## low-density amorphous InGaZnO4 (5.53 g/cm³), O atom (neighbours Ga at 1.85 Å (which has 4 O), Ga at 1.87 Å (4 O), Zn at 2.02 Å (4 O)), pristine structure from quench run 2, 1 eV line broadening, absolute energy scale set by the measured peak of ZnO
r2SCAN with half a core hole results
remark: such values missed their lab check; a learned potential made the glass
oxygen K-edge XAS onset (0.25 Mb cross-section threshold): 532.41 eV
O K-edge XAS intensity-weighted average energy (IWAE, 528–548 eV): 538.93 eV
oxygen K-edge absorption peak energy (1st of 3 peaks): 535.8 eV
energy of the 2nd of 3 peaks in the O K-edge XANES: 540.0 eV
E_peak (O K-edge absorption, peak 3 of 3): 543.1 eV